Simulation summary

1. pristine GaAs(110), surface Ga atom (bonded to 3 As, and to N of the adsorbate; 0.2 Å below the adsorbate-free surface's top heavy atom; one of 2 alike) beside intact adsorbed Sn(NMe2)4, surface coverage 0.74 nm⁻²: PBEsol ΔSCF on r2SCAN+rVV10 geometries (remark: its lab check passed, but had no case like this; partly dissociated, with a bond stretched by over 18%; its calibration, in a metal, may not carry over) Ga 2p3/2 binding energy (referenced to the vacuum level of the adsorbate-free surface, calibrated to one measured line) 1121.58 eV
2. hydroxylated β-Ga2O3(010) surface with 5.8 terminal and 5.8 bridging OH groups per nm², surface Ga atom (bonded to 5 O, and to O of the adsorbate; 1.8 Å below the adsorbate-free surface's top heavy atom) beside the adsorbed product of the step O-GaMe2* + O3 → O-GaMe(OOOMe)* (earlier: GaMe3 binds at O-H and loses Me as CH4), surface coverage 0.73 nm⁻²: PBEsol ΔSCF on r2SCAN+rVV10 geometries (remark: its lab check passed, but had no case like this; its calibration, in a metal, may not carry over; the product may have lower forms) Ga 2p3/2 binding energy (referenced to the vacuum level of the adsorbate-free surface, calibrated to one measured line) 1122.05 eV